Task: estimate the SevenNet-l3i5 (machine-learned potential) result for Cu8Ir (I4/mmm).
Answer: bulk modulus B 164 GPa

Task: estimate the PET-MAD-S 1.6 (machine-learned potential) result for Ag3HfNaS4 (Ima2).
Answer: bulk modulus B 25 GPa

Task: estimate the PET-OMat-S (machine-learned potential) result for Gd2InNi2 (P4/mbm).
Answer: bulk modulus B 77 GPa

Q: What does MACE-MPA-0 (machine-learned potential) give for InLiO6Pb2 (P-31m)?
A: The bulk modulus B is 117 GPa.

Q: What does PET-OMat-S (machine-learned potential) give for Fe4MnNi15 (P4/mmm)?
A: The bulk modulus B is 165 GPa.

Q: What does PET-OMAD-S+D3(BJ) (machine-learned potential) give for AuCuK2Se2 (C2/m) (on the lattice of Rb2AuCuSe2)?
A: The bulk modulus B is 14 GPa.

Task: estimate the DFT-LDA result for 1T-NbSe2.
Answer: bulk modulus B 55 GPa
As measured, NbSe2 (P63/mmc) has a bulk modulus of 41 GPa.

Q: What does PET-OMAD-S (machine-learned potential) give for Cd2Hg3S3Se2 (Imm2)?
A: The bulk modulus B is 55 GPa.

Q: What does MACE-MPA-0 (machine-learned potential) give for Cr4SiV3 (Pmmm)?
A: The bulk modulus B is 221 GPa.

Q: What does SevenNet-0 (machine-learned potential) give for Cu7Zn (Fm-3m)?
A: The bulk modulus B is 139 GPa.

Q: What does DFT (PBEsol) give for Au2LiSb (P4/mmm)?
A: The bulk modulus B is 91 GPa.

Q: What does SevenNet-l3i5 (machine-learned potential) give for FeTi5Zn4 (P4/mmm) (remark: doubtful: it relaxed to a cell whose proportions differ from the given one's by over 8%)?
A: The bulk modulus B is 121 GPa.

Task: estimate the r2SCAN meta-GGA result for BrCl5Cs2Sn (I4mm).
Answer: bulk modulus B 12 GPa

Task: estimate the PET-OMat-S (machine-learned potential) result for WV3P4 (Pm).
Answer: bulk modulus B 180 GPa

Task: estimate the PET-OMat-S (machine-learned potential) result for Mg2BeCd2HgS6 (Pm).
Answer: bulk modulus B 57 GPa

Q: What does DFT (PBEsol) give for Ba3GeO (Pm-3m)?
A: The bulk modulus B is 42 GPa.

Task: estimate the DFT (PBEsol) result for AgCu2Ga (P4/mmm).
Answer: bulk modulus B 134 GPa

Task: estimate the SevenNet-0 (machine-learned potential) result for Co2AgAl3 (P3m1).
Answer: bulk modulus B 125 GPa

Task: estimate the DFT-LDA result for AgC2Rb (P4/mmm).
Answer: bulk modulus B 36 GPa

Task: estimate the HSE12s result for Ag2MgMoSe4 (I-4) (remark: not the ground state).
Answer: bulk modulus B 48 GPa

Q: What does HSE06 hybrid DFT give for LiPbRhZr (F-43m)?
A: The bulk modulus B is 130 GPa.

Task: estimate the SevenNet-l3i5 (machine-learned potential) result for VCr2GaB4 (Pmmm).
Answer: bulk modulus B 216 GPa

Q: What does PBEsol+D3(BJ) give for FK3S (Pm-3m)?
A: The bulk modulus B is 31 GPa.

Q: What does DFT (PBEsol) give for Fe3ZnCd2 (P4/mmm)?
A: The bulk modulus B is 133 GPa.